compound	case	experiment	method	remark	result
ZB InP	-	band gap 1.35 eV (cubic (-43m))	DD-RSH-CAM	-	theoretical largest gap near EF 1.323 eV; theoretical highest occupied to lowest unoccupied eigenvalue gap 1.323 eV
CaOCl	neutral Cl vacancy in a sheet, 24-atom cell	-	DFT (PBEsol)	doubtful	theoretical largest gap near EF 1.466 eV